## gas-phase dissociative ionization e⁻ + SiH2(OEt)2 → SiH2(OEt) + OEt⁺ (rearranged) + 2 e⁻
r2SCAN-D4//ωB97X-D3(BJ) results
remark: not checked against measurements
Eth (thermochemical, 0 K): 11.10 eV

## Al2Pt (Fm-3m, no. 225), Pt_i center, interstitial void site, not a split interstitial, lowest-energy configuration found
r2SCAN + dilute-defect thermodynamics results
remark: not checked against measurements
E_f^eff (300 °C, stoichiometric): 0.50 eV
E_f^eff (300 °C, 0.2 at.% excess Al): 1.49 eV
E_f^eff (300 °C, 0.2 at.% excess Pt): 0.00 eV

## O-precovered Ru(0001) (0.25 ML, hcp sites, 2×2), F atom (bonded to W; one of 4 alike) of intact adsorbed WF6, surface coverage 0.99 nm⁻²
RPBE ΔSCF on r2SCAN+rVV10 geometries results
remark: its lab check passed, but had no case like this; partly dissociated, with a bond stretched by over 18%; a bond of the surface opens
F 1s XPS peak position on a Fermi-referenced binding-energy scale calibrated with one measured line: 683.59 eV

## low-density non-crystalline InGaZnO4 (mass density 5.24 g/cm³), O atom (bonded to 1 Ga and 2 Zn; 3.25 Å from the defect) at interstitial H (charge +1; as a hydroxyl; nearest metals Ga at 2.4 Å, Zn at 2.5 Å, Ga at 2.7 Å, Ga at 3.4 Å and Zn at 3.5 Å)
LAK on r2SCAN geometries results
remark: such values missed their lab check; a learned potential made the glass
¹⁷O quadrupolar coupling constant C_Q: 4.57 MHz